4H-silicon carbide, pair made of a F atom occupying a C lattice site and a Ge atom occupying a Si lattice site, 4H polytype, charge 0, spin 1/2, on the hexagonal site of Si and the quasi-cubic site of C, about C1 symmetry, nucleus: C with 4 Si at 1.83 to 1.88 Å, 1.83 Å from the atom with the most spin by PBEsol on HSE06 geometries => isotropic ¹³C hyperfine coupling a 23.6 MHz, axial ¹³C hyperfine coupling b (A∥ = a + 2b) 2.25 MHz, net spin on the atom (in its Voronoi cell) 0.033 electrons
single Au atom adsorbed on Si(111) with a monolayer of Cl (one atop each top-layer Si atom) by transition-state theory on rev-vdW-DF2 with r²SCAN+rVV10's prefactor (remark: the same calculation in r2SCAN+rVV10 missed its lab check on barriers; the adatom is metastable, as it's lower once it enters or rearranges the surface) => rate per path of hopping in the easiest direction (25 °C) 7.5e+07 s⁻¹, rate per path of hopping in the easiest direction (100 °C) 4.9e+08 s⁻¹, rate per path of hopping in the easiest direction (250 °C) 4.1e+09 s⁻¹, rate per path of hopping in the easiest direction (400 °C) 1.3e+10 s⁻¹
gas-phase reaction CH3C(CH3)NCHCH2 → CH3C(CH3)N + CH2CH by RPBE//PBE0-D3(BJ) (remark: not checked against measurements) => reaction enthalpy at 298 K 327.1 kJ/mol
cubic indium oxide, pair made of a C atom occupying an O lattice site and a W atom occupying an In lattice site, in its lowest form at each charge by DFT-r2SCAN (remark: not checked against measurements) => relaxation volume (charge +3, Fermi level at the valence band top) 4.6 Å³, relaxation volume (charge +3, Fermi level at the conduction band bottom) 20.8 Å³, slope of the formation energy with tensile biaxial strain in the (001) plane (charge +3, Fermi level at the valence band top, minimum over orientations) -99 meV/%, slope of the formation energy with tensile biaxial strain in the (001) plane (charge +3, Fermi level at the valence band top, maximum over orientations) -3 meV/%, slope of the formation energy with tensile strain under uniaxial stress along [110] (charge +3, Fermi level at the valence band top, minimum over orientations) -55 meV/%, slope of the formation energy with tensile strain under uniaxial stress along [110] (charge +3, Fermi level at the valence band top, maximum over orientations) 22 meV/%
zinc-blende ZnS(110) surface with one H2S for every top-layer Zn, a third of them dissociated into SH and H, Ti atom (in Cl3Ti; bonded to 3 Cl, and to S of the surface) of the adsorbed product of the step S-H* + TiCl4 → S-TiCl3* + HCl, coverage 0.82 per nm² by HSE06 ΔSCF on r²SCAN+rVV10 geometries (remark: not checked against measurements; the surface is metastable, as it has a lower form; the product may have lower forms; less sure, as electrons probably drifted into a level that the hole pulls down; less sure for a transition metal in a compound) => core-level Ti 2p3/2 binding-energy shift (relative to Ti bonded to 4 Cl in gaseous TiCl4) -3.16 eV
Th diffusion in bulk fcc Ir by DFT-r2SCAN (remark: this method missed its lab check) => activation energy including any defect formation 3.00 eV
amorphous oxide with a metal composition of In:Ga:Zn = 1:4:1, In atom (bonded to 6 O; 3.21 Å from the defect) at interstitial H (charge -1; as a hydroxyl; nearest metals Ga at 2.5 Å, In at 2.7 Å, In at 2.8 Å, In at 3.2 Å and Ga at 3.2 Å) by LAK on r²SCAN geometries (remark: such values missed their lab check, which had only other elements; a learned potential made the glass; metals trap two of the electrons, and in HSE06 such forms are almost never as stable as charge +1) => quadrupole coupling C_Q of ¹¹⁵In 216 MHz
bilayer of H-MoSeTe (Se-Mo-Te from the bottom) in AbA BcB stacking, sites lettered from the bottom, anions in capitals by r²SCAN+rVV10 => interlayer spacing between the facing atomic planes 3.376 Å, interlayer shear mode of rigid layers 16.1 cm-1, interlayer breathing mode of rigid layers 26.1 cm-1
H elimination from adsorbed SiH4 to adsorbed SiH3 on Si-terminated CoSi2(111) carrying 2.7 Cp/nm², 1.49 nm² cell by harmonic transition-state theory on optB88-vdW//rev-vdW-DF2 (remark: the same calculation in rev-vdW-DF2 missed its lab check on clean surfaces' barriers; the barrier may be too high, as the path starts above the reactants' lowest state; the layer rearranges into a higher form than its reference, and a lower one may exist; the search may have missed a lower arrangement of the layer; the saddle is mainly another motion than the bond's breaking) => log10 of the forward rate constant in s⁻¹ (200 °C) 6.9, log10 of the forward rate constant in s⁻¹ (300 °C) 7.6, log10 of the forward rate constant in s⁻¹ (400 °C) 8.2, log10 of the backward rate constant in s⁻¹ (300 °C, per site at unit coverages) 3.7, log10 of the reaction probability per collision from the gas (300 °C, if the layer doesn't block it) -3.6
atomic Cl on mixed-terminated (Ni/Si) NiSi(111) precovered with 3.5 N(CH3)2 species per nm², 1.16 nm² cell by optB88-vdW//rev-vdW-DF2 (remark: the same calculation in rev-vdW-DF2 missed its lab check on clean surfaces) => adsorption energy (negative if bound) -3.50 eV, change in adsorption energy from the clean surface (positive if weaker) 0.32 eV
isolated slab with 6 metal-atom layers built from bulk P21/c ZrO2 in the (001) orientation, 2×1 cell, bare, doped with 2 Dy for Zr and 1 O vacancy per 54 Å² cell, dopants in the second cation layer by r²SCAN+rVV10 (remark: this method missed its lab check; includes a lasting rearrangement of the host; includes the doped film's leaving its phase with the dopants in the middle) => segregation energy from the film's middle (negative if favorable) -0.204 eV per Dy
wurtzite AlN [P63mc], Hf on Al's site next to Si on Al's site, charge -1, spin 1/2, about Cs symmetry, nucleus: Hf with 5 N at 2.00 to 2.93 Å and 1 Si at 2.58 Å, part of the defect and with the most spin by PBEsol on HSE06 geometries (remark: hardly checked against measurements for such a metal; the orbital term is left out, and may be large; the isotropic part lacks core polarization) => isotropic ¹⁷⁷Hf hyperfine coupling a -7.23 MHz, axial ¹⁷⁷Hf hyperfine coupling b (A∥ = a + 2b) -8.57 MHz
TaSi2 (tantalum disilicide) [P6_222, No. 180], H diffusing interstitially, no tunneling, in the fastest direction, along [001] by PBEsol + harmonic transition-state theory on rescaled r²SCAN geometries and vibrations (remark: not checked against measurements) => log10 of the diffusivity in m²/s (100 °C) -12.8, log10 of the diffusivity in m²/s (400 °C) -9.7, log10 of the diffusivity in m²/s (800 °C) -8.1, activation energy of diffusion (Arrhenius slope at 400 °C) 0.53 eV, log10 of the diffusion prefactor D0 in m²/s (400 °C) -5.7
O vacancy plus F close to the interface between amorphous Al2O3 and β-phase Ga2O3(-201), 6.0 Å into the β-Ga2O3 from interface 1 by DFT-r2SCAN (remark: one site in one model; not checked against measurements) => binding energy (positive if bound) relative to interstitial F 4.5 Å into the β-Ga2O3 (Fermi level at the VBM of β-Ga2O3) 4.41 eV, binding energy (positive if bound) relative to interstitial F 4.5 Å into the β-Ga2O3 (Fermi level at mid-gap of β-Ga2O3) 4.41 eV, binding energy (positive if bound) relative to interstitial F 4.5 Å into the β-Ga2O3 (Fermi level at the CBM of β-Ga2O3) 2.94 eV
step WCl6* + H* -> WCl5* + HCl* on Si-terminated tetragonal WSi2(112) at 7.2 H per nm² precoverage, 1.24 nm² cell by r²SCAN+rVV10//rev-vdW-DF2 (remark: the same calculation in rev-vdW-DF2 missed its lab check on clean surfaces' barriers; the layer rearranges into a higher form than its reference, and a lower one may exist; a ligand has nearly left the adsorbed molecule) => activation barrier from the separately adsorbed reactants 2.23 eV
amorphous indium tin zinc oxide (In:Sn:Zn = 3:1:2 in atomic ratio) with interstitial hydrogen, mean over sites by DFT-HSE06 (remark: a learned potential made the glass; not checked against measurements; some of its traps are shallow in r2SCAN, and may ionise in a larger cell) => energy as a hydroxyl beside two trapped electrons less that as a hydride (charge -1) -0.62 eV
CuCl2(001), reaction Cu* + Cl* + NH3(g) → Cu(NH2)* + HCl(g) at a top Cu atom (originally bonded to 4 Cl), 1.67 nm² cell by HSE06-D3(BJ)//r²SCAN+rVV10 (remark: not checked against measurements; a lower magnetic state may exist) => reaction energy of the ligand's uptake 0.59 eV
Mo-site-doped 2H-MoS2 (P63/mmc) with an atomic ratio Nb/(Mo + Nb) of 3.12% (5.8×10²⁰ cm⁻³), bulk layered crystal, periodic array of neutral dopants, at the undoped r2SCAN+rVV10 lattice, no spin-orbit coupling by HSE06 on r²SCAN+rVV10 geometries (remark: this method missed its lab check) => optical effective mass (undoped host with as many holes in rigid bands) 0.790 m_e, unscreened plasma energy (undoped host with as many holes in rigid bands) 1.00 eV
In_Hf point defect close to the interface of amorphous HfO2 on amorphous InGa3Zn2O8, 1.4 Å into the amorphous HfO2 from interface 2, at a site bonded to 6 O, Fermi level at the VBM of amorphous InGa3Zn2O8, against tetragonal In and hcp Hf by DFT-HSE06 (remark: one site in one model; a hybrid's energy for a metal is a doubtful reference; not checked against measurements) => formation energy (charge 0) 7.83 eV, formation energy (charge -1) 8.79 eV
the aqueous cleavage of the Sn-O bond of Sn(OH)3-OZn(OH)(H2O)2 (a cluster model of an oxide of In, Ga, Zn or Sn, such as IGZO or ITO) by HCl, 3 further explicit waters, etchant at 1 mol/L, its parts already together, a path on which the metal first binds the new group by ωB97M-V/C-PCM//B3LYP-D4 (remark: this method missed its lab check; includes the metal's uptake of water; the metal may hold too few waters; forms with a further bridge, which can be much lower, were left out) => Gibbs energy of the reactant complex relative to the separated reactants (25 °C) -165.5 kJ/mol, Gibbs energy of the first transition state relative to the separated reactants (Sn-Cl forms, 25 °C) -143.5 kJ/mol, Gibbs energy of the product complex relative to the separated reactants (25 °C) -143.3 kJ/mol
β-Si3N4 [P63/m], Tc on Si's site, net spin 1 μB at charge -2 and 0 μB at charge -3, in a metastable form at charge -3 by r²SCAN + one-dimensional multiphonon theory with HSE06 coupling (remark: one charge is never the lowest (negative U); a lower electronic state was found; one charge would lose its carrier to a band; the repulsion is overstated; such values missed their lab check badly, and real capture can be far faster) => direct multiphonon capture cross-section at 300 K (electron capture at charge -2) 6.9e-23 cm²
hydroxylated β-Ga2O3(010) with 5.8 terminal and 5.8 bridging OH/nm², reaction O-H* + Ga(NEt2)3 → O-Ga(NEt2)2* + HNEt2 (first ligand exchange), 1.37 nm² cell by rev-vdW-DF2//r²SCAN+rVV10 (remark: not checked against measurements; other bonds change too) => reaction energy (from the separated reactants to the separated products) 0.10 eV, desorption energy of the gaseous product 1.55 eV
wurtzite GaN [P63mc], Al on Ga's site next to Mn on Ga's site, charge +1, spin 3/2, about C1 symmetry, nucleus: N with 1 Mn at 1.88 Å and 3 Ga at 2.00 to 2.01 Å, 1.88 Å from the atom with the most spin by DFT-HSE06 => principal ¹⁴N hyperfine value (smallest in size) -0.72 MHz, principal ¹⁴N hyperfine value (middle in size) -2.20 MHz, principal ¹⁴N hyperfine value (largest in size) -8.98 MHz, core-polarization part of the isotropic ¹⁴N hyperfine coupling 2.12 MHz
gas-phase dissociation CoCp(CO)(thf) → CoCp(CO) + THF, thf: tetrahydrofuran by PBE0-D3(BJ)//ωB97X-D3(BJ) (remark: not checked against measurements; the double hybrid and the other functionals disagree; a ground state's spin is unsure) => bond dissociation energy at 0 K 0.44 eV